NH3-mediated hydrolytic cleavage of the Si–Si bond of the silicon model cluster Si(SiH3)(OH)2-SiH3 in water, 3 further explicit waters, etchant at 1 mol/L, associative path by PBE0-D3(BJ)/SMD//B3LYP-D4 (remark: this method missed its lab check) -> Gibbs energy barrier at 25 °C (largest rise from the reactants or any minimum reached first) 48.3 kJ/mol, log10 of the Eyring rate per bond in s⁻¹ (25 °C, 1 mol/L of etchant) 4.3
amorphous Al2O3 with 7.2 OH per nm², reaction O-[C3H9Si]* + Mo(NMe2)4 → O-Mo(NMe2)3* + [C3H9Si]NMe2 (Mo(NMe2)4 = tetrakis(dimethylamido)molybdenum) at a full inhibitor layer of (dimethylamino)trimethylsilane (bound by SiMe3(NMe2) + H* → SiC3H9* + C2H7N; 2.7 per nm²), 1.11 nm² cell by r2SCAN+rVV10 (remark: not checked against measurements; one patch of a glass that a learned potential made; the slab has a lower form) -> transition-state energy (relative to the separated reactants) 1.53 eV, activation barrier (from the adsorbed state) 2.19 eV, reaction energy (from the separated reactants to the adsorbed products) 1.31 eV, reaction energy (from the separated reactants to the separated products) 0.38 eV
SiO2 on Si(001) (model 3), Si dangling bond (backed by three Si, a model of the Pb1 centre) near the interface, 1.0 Å into the Si from interface 1, total charge 0, reaction: Si• + H2 → Si-H + H by r²SCAN (remark: one path at one site in one model; the same calculation in HSE06 missed its lab check) -> forward barrier 1.23 eV, reverse barrier 0.08 eV, reaction energy (final less initial state) 1.15 eV
protolytic equilibrium [RuF(OH)3(H2O)2] ⇌ [RuF(OH)4(H2O)]⁻ + H⁺ in aqueous medium by LC-ωPBE-D3(BJ)/SMD//B3LYP-D4 with no outer waters and a literature proton hydration energy (remark: the same calculation in ωB97M-V/SMD missed its lab check; the method's mean absolute error on like measurements is 4.1 log units) -> pKa at 25 °C 8.2
gas-phase dissociation SiF2(NHMe) → SiF(NHMe) + F by CCSD(T)//ωB97X-D3(BJ) (remark: not checked against measurements) -> bond dissociation energy at 0 K 4.47 eV
V_O in amorphous In-Ga-Zn-O (In:Ga:Zn = 1:2:1 at. ratio), 171-atom sample no. 4 by r2SCAN + transition-state theory (remark: a learned potential made the glass; not checked against measurements; corrected for the glass's own relaxation) -> activation energy of the defect's diffusivity (charge +2, 100 to 400 °C) 1.88 eV, log10 of the diffusivity's Arrhenius prefactor in cm²/s (charge +2, 100 to 400 °C) -1.6
Co (space group P6_3/mmc, hexagonal), randomly placed interstitial C atoms, 12.0 per 100 lattice sites, begun with parallel moments by PBEsol -> typical distance from C to the nearest C 2.70 Å, typical distance from C to the nearest Co 1.82 Å, typical distance from Co to the nearest Co 2.41 Å
CH2CC adsorbed on Si-terminated TaSi2(10-12) by rev-vdW-DF2 -> shortest bond from adsorbate C to surface Si 1.89 Å, shortest bond from adsorbate C to surface Ta 2.29 Å, shortest bond from adsorbate H to surface Ta 2.19 Å, longest C-C bond length within the adsorbate 1.45 Å, longest C-H bond length within the adsorbate 1.13 Å